Simulation summary

compound  symmetry  functional  remark  result
Al7P4Sb3  R3, #146  r²SCAN  -  formation energy -0.50 eV per atom
double perovskite strontium aluminum niobate  -  r2SCAN+D3(BJ)-ATM  without LO-TO splitting  highest zone-center phonon frequency 856 cm⁻¹